According to r²SCAN, tetragonal Ni$_2$Pt$_3$Ag$_2$ (001) (I4/mmm, tetragonal) (slab: large) has an adsorption energy of H by r2SCAN of 0.15 eV, an adsorption energy of CO by r2SCAN of -0.46 eV and an adsorption energy of H less that of CO by r2SCAN of 0.61 eV.
According to r2SCAN+rVV10, Ta24InSe7 (P4mm) has a calculated band gap of 0.00 eV.
At the r²SCAN level, AgCu4Pt3O8 (P2/m) shows an energy of formation of -0.62 eV per atom.
At the HSE06 level, cubic Ca$_4$Pb$_4$FeAl$_3$V$_4$O$_{24}$ (P$\bar{4}$3m, cubic) shows an energy of formation of -2.32 eV per atom.
According to r²SCAN, ZrRuB (Pmma) has a net moment of 0.00 μB per atom.
According to r2SCAN+rVV10, the (410) surface of Zr2S (Pnma) has a work function of 3.49 eV.
According to HSE06, trigonal HfSn$_2$S$_6$ (P$\bar{3}$1m, trigonal) has a calculated band gap of 1.97 eV.
According to the study of a defect in DD-RSH-CAM (with r2SCAN's lattice and size correction), an O vacancy in monoclinic Mg$_3$ZnO$_4$ (Cm, monoclinic) has a defect's deepest level by DD-RSH-CAM, from the nearer band edge of 2.57 eV and an anion vacancy's donor level below the conduction-band bottom, by DD-RSH-CAM of 2.42 eV.